Calculated properties

β-Ga<sub>2</sub>O<sub>3</sub>, iridium-for-gallium substitution, 6-coordinate Ga site, mean Ga–O bond length 2.00 Å, spin-only moments 2 μB (charge +2) and 1 μB (charge +1)
functional: HSE06 hybrid DFT
remark: the host also self-traps holes; such barriers missed their lab check, and real ones can be far lower
classical barrier for hole capture at charge state +1 (configuration-coordinate diagram): 0.03 eV
Marcus barrier height for hole trapping at the defect with charge +1: 0.03 eV

Mo3Al [Pm-3n], P migration by the interstitial mechanism, under 1 bar of P2, as if the solution stayed dilute and no compound formed
functional: r2SCAN+rVV10 + harmonic transition-state theory on rescaled r2SCAN geometries and vibrations
remark: not checked against measurements
log10 P (permeability in atoms/m/s, T = 100 °C): -30.0
log10 P (permeability in atoms/m/s, T = 400 °C): -8.8
log10 P (permeability in atoms/m/s, T = 800 °C): 1.1

monoclinic HfO<sub>2</sub> [P2<sub>1</sub>/c], complex formed by an indium-for-hafnium substitution and the copper interstitial, charge -1, spin 1/2, about C1 symmetry, nucleus: Cu with 3 O at 1.96 to 2.27 Å, 1 In at 2.58 Å and 3 Hf at 2.58 to 2.76 Å, part of the defect and with the most spin
functional: r2SCAN on HSE06 geometries
remark: this charge is never the stable one
Voronoi spin population of the atom: 0.268 electrons

pre-reaction complex of the gas-phase protolysis Rh(CH<sub>3</sub>O)<sub>2</sub>F<sub>4</sub> + CH<sub>3</sub>OH → Rh(CH<sub>3</sub>O)<sub>3</sub>F<sub>3</sub> + HF, on the quartet potential energy surface
functional: PW6B95-D3(BJ)//ωB97X-D3(BJ)
remark: not checked against measurements
ΔH(298 K) relative to separated reactants: -53.3 kJ mol⁻¹

amorphous In-Ga-O with In:Ga = 1:5, Ga atom (bonded to 6 O; to 5 O without the defect; 3.88 Å from the defect) at interstitial H (charge -1; as H on metal; nearest metals Ga at 1.6 Å, In at 2.1 Å, Ga at 3.0 Å, Ga at 3.0 Å and Ga at 3.3 Å)
functional: HSE06 on r2SCAN geometries
remark: such values missed their lab check; a learned potential made the glass; usually not the lowest form at this charge; the sign means little, as η is near 1
⁷¹Ga quadrupolar coupling constant C_Q: -4.4 MHz

zinc-blende GeSi, copper-for-germanium substitution
functional: HSE06 hybrid DFT
remark: may be too deep; less sure for a partly filled d or f shell; this method missed its lab check
trap level E<sub>t</sub> − E<sub>v</sub> (-/0): 0.28 eV
trap depth E<sub>c</sub> − E<sub>t</sub> (-/0): 0.81 eV

the aqueous cleavage of the Si-O bond of Si(OH)3-OSO2OH (a cluster model of SiO2 in sulfuric acid) by water (helped by NH3), 3 further explicit waters, etchant at 1 mol/L, associative path
functional: ωB97M-V/SMD//B3LYP-D4
remark: this method missed its lab check
electronic energy of the pre-reaction complex with respect to the separated reactants: -171.1 kJ mol⁻¹
relative electronic energy of TS1 (Si–O bond forming, separated reactants = 0): -145.5 kJ mol⁻¹
electronic energy change on forming the intermediate adduct from the isolated reactants: -161.7 kJ mol⁻¹
electronic energy ΔE of the second TS (rupture of the Si–O bond) measured from the separated reactants: -138.3 kJ mol⁻¹
electronic energy of the exit-channel complex relative to the separated-reactant asymptote: -179.2 kJ mol⁻¹

reaction Ru(cymene)(chd)* → Ru(chd)* + cymene* on Ru(0001) precovered with 5.0 H per nm², 1.59 nm² cell, chd: 1,3-cyclohexadiene, cymene: p-cymene
functional: harmonic transition-state theory on optB88-vdW//rev-vdW-DF2
remark: the same calculation in rev-vdW-DF2 missed its lab check on clean surfaces' barriers; the search may have missed a lower arrangement of the layer; DFT didn't follow the whole path; may be too fast, as any rise to the separated fragments isn't counted
log10 of the forward rate constant in s⁻¹ at 200 °C: 2.8
log10 of the forward rate constant in s⁻¹ at 300 °C: 4.6
log10 of the forward rate constant in s⁻¹ at 400 °C: 5.8

zincite (OZn), complex formed by a sulfur-for-oxygen substitution and an oxygen monovacancy, charge 0, Cs symmetry, local vibrational mode: the 2nd highest of 3, in a phonon gap
functional: r2SCAN meta-GGA
fraction of the mode's kinetic energy localized on the defect's S atom: 0.70
fractional contribution to the mode kinetic energy from a Zn neighbour 2.28 Å away from the S of the defect: 0.13
fractional contribution to the mode kinetic energy from a Zn neighbour 2.26 Å away from the S of the defect: 0.06
inclination to the c axis of the motion of the sulfur atom in the defect: 51 deg

rutile SnO2 [P42/mnm], Sc on Sn's site, charge 0, spin 1/2, about Cs symmetry, nucleus: Sn with 6 O at 2.04 to 2.07 Å, 4.71 Å from the atom with the most spin
functional: PBEsol on HSE06 geometries
Voronoi spin population of the atom: -0.001 electrons

alpha-NbO<sub>2</sub> [I4<sub>1</sub>/a], phosphorus-for-oxygen substitution, occupying 16f with 3 Nb neighbours at an average 2.04 Å
functional: DD-RSH-CAM
remark: a lower state may be missing; this method missed its lab check
max. stable charge state q: 1 e
lowest value of q among the stable charge states: -1 e

Ca interstitial in a-HfO<sub>2</sub>, charge state +2, averaged over cells
functional: r2SCAN meta-GGA
remark: a learned potential made the glass
Bader net charge q<sub>B</sub> of Ca at the top of the migration barrier: 1.51 e
N↑ − N↓ at the saddle point of migration: 0.0 Bohr magnetons
nearest-neighbour distance of Ca at the migration saddle point: 2.09 angstrom
strain energy of the glass at the transition state of migration: 3.44 eV

attack of F⁻(aq) that cleaves the Sn–O linkage in Sn(OH)<sub>3</sub>–OSi(OH)<sub>3</sub> (a molecular model of tin silicate), 3 added explicit waters, c(etchant) = 1 mol/L, via initial addition of the new group to the metal
functional: r2SCAN-D4/SMD//B3LYP-D4
remark: this method missed its lab check; includes the metal's uptake of water; the metal may hold too few waters; forms with a further bridge, which can be much lower, were left out
relative free energy of the product complex (PC) at 25 °C, with the sum of the isolated reactants set to zero: -70.4 kJ mol⁻¹

wurtzite GaN, complex formed by an iron-for-gallium substitution and a gallium monovacancy, spin magnetic moments of 3 and 2 μB in charge states +1 and 0, respectively
functional: HSE06 hybrid DFT
remark: the spin is unsure; may be a broken-symmetry spin state
ΔQ in the one-dimensional configuration coordinate diagram (+1/0): 1.70 amu^½ Å
largest shift in atomic position between the relaxed +1 and 0 charge states: 0.18 angstrom

diamond cubic Si [Fd-3m], interstitial Ti, charge 0, spin 1, about C3v symmetry, nucleus: Ti with 10 Si at 2.43 to 2.78 Å, part of the defect and with the most spin
functional: r2SCAN on HSE06 geometries
remark: transition-metal guests' couplings missed their lab check; the ground state is unsure; the orbital term is left out, and may be large; in a test radical the isotropic part was over 25% off the all-electron value
⁴⁷Ti anisotropic hyperfine coupling b (A∥ = a + 2b): 1.68 MHz

(Ca, Zr) co-substituted perovskite BaTiO<sub>3</sub> (1 Ca on Ba sites and 1 Zr on Ti sites per 8 formula units), one SQS realization, zero-stress geometry, s.g. R3m
functional: HSE06 on r2SCAN+rVV10 geometries
remark: not checked against measurements
calculated energy gap: 3.99 eV

Rh(CH<sub>2</sub>CHCH<sub>2</sub>)(CO) adsorbate on RhSi(011) in the MnP structure type (axis setting b < a < c), Si-terminated and precovered with 6.3 Cl atoms per nm², supercell area of 1.58 nm²
functional: rev-vdW-DF2
d(Rh_ads–Si_surf), shortest: 2.38 angstrom
shortest Rh_ads–Rh_surf distance: 2.73 angstrom
d(C_ads–Rh_surf), shortest: 2.03 angstrom
maximum Rh-C bond length within the adsorbate: 2.25 angstrom
longest C–C bond in the adsorbed species: 1.42 angstrom
C–O bond length in the adsorbate: 1.17 angstrom

amorphous In-Ga-O with In:Ga = 2:1, O atom (bonded to 3 In and 1 Ga; 3.12 Å from the defect) at an O vacancy (charge 0; the missing O was bonded to 2 In and 1 Ga; nearest metals Ga at 1.6 Å, In at 2.0 Å, In at 2.6 Å, In at 3.1 Å and In at 3.4 Å)
functional: r2SCAN meta-GGA
remark: not checked against measurements; a learned potential made the glass; with the core hole its sign may differ
initial-state contribution to the O 1s binding energy shift from the average over O atoms in the defect-free film: 0.18 eV
O 1s binding energy shift in the initial-state approximation, relative to the same atom without the defect: 0.17 eV

alpha-quartz O<sub>2</sub>Si, complex formed by a fluorine-for-oxygen substitution and a sulfur-for-oxygen substitution, M<sub>tot</sub> = 1 μ_B at q = 0, M<sub>tot</sub> = 0 μ_B at q = -1, metastable state at q = 0
functional: HISS
remark: it has rearranged away from the named sites; one charge is never the lowest (negative U); one vibration describes it poorly; such barriers missed their lab check, and real ones can be far lower
classical activation energy for electron capture at charge 0, from the CC diagram: 0.03 eV
Marcus activation energy for electron capture by the defect in charge state 0: 0.11 eV

monoclinic ZrO2 [P21/c], C on O's site next to Ge on Zr's site, charge +1, spin 1/2, on the O site with 4 Zr at a mean 2.21 Å, about C1 symmetry, nucleus: Zr with 7 O at 2.02 to 2.33 Å, 3.24 Å from the atom with the most spin
functional: HSE06 hybrid DFT
remark: this charge is never the stable one; the isotropic part lacks core polarization
Zr-91 spin-dipolar hyperfine constant A<sub>dip</sub> (A∥ = A<sub>iso</sub> + 2A_dip): -1.42 MHz

gaseous PCl2(NHMe), name: dichloro(methylamino)phosphine
functional: binary-encounter-Bethe (BEB) theory on G0W0 levels//ωB97X-D3(BJ)
remark: not checked against measurements
electron-impact TICS at 100 eV: 15.2 Å²
electron-impact TICS at 200 eV: 11.7 Å²
electron-impact TICS at 500 eV: 6.73 Å²
electron-impact TICS at 1000 eV: 4.04 Å²

thermal ALD of TiSi2 on Si/Ti-terminated C54-TiSi2(131) (axes a < b < c) from Ti(CH3)2Cp2, then SiH2I2, doses: 10 Pa for 2 s then 100 Pa for 10 s, with 5 s purges
functional: a mean-field microkinetic model on rev-vdW-DF2 (worse than guessing on published processes)
remark: this model missed its lab check; the model has no sink for the precursor's carbon, so any that stays limits growth; saturation is unsure, as dense layers rebuild the surface; no growth of TiSi2, with solid C favoured; that may be false, as this functional puts deposition too far uphill
net growth per cycle (GPC) of Si at 200 °C: 0.00 atoms/nm²
net growth per cycle (GPC) of Ti at 200 °C: 0.00 atoms/nm²

vacuum-separated Hf<sub>0.5</sub>Zr<sub>0.5</sub>O<sub>2</sub> (001) slab containing 6 cation planes and constructed from the non-centrosymmetric orthorhombic structure (space group Pca2_1), polar axis c, Hf and Zr in alternate planes, 1×2 cell, with 2 × (OH⁻ added on the positive face and H⁺ added on the negative face), doped with 1 La for Hf and 1 F for O per 53 Å² cell, dopants in the outermost cation layer at the polarization's positive face
functional: LDA on r2SCAN+rVV10 geometries
remark: not checked against measurements; sensitive to the arrangement of H
doping-induced shift of the vacuum level at the positive polar face relative to that at the negative polar face: 0.10 eV

cubic GaP, manganese-for-gallium substitution, charge 0, spin 2, about C3v symmetry, nucleus: P with 3 Ga at 2.34 to 2.35 Å and 1 Mn at 2.40 Å, 2.4 Å from the atom with the most spin, mean of 3 alike
functional: DD-PBE0 on HSE06 geometries
Voronoi spin population of the atom: -0.001 electrons